MS2 gives Cd3SeTe2 (space group Imm2) (remark: doubtful: it includes the strain energy of another functional's geometry) a formation energy of -0.45 eV/atom.
r²SCAN gives Sc3AlO6 (space group P-3m1) a formation energy of -3.42 eV/atom.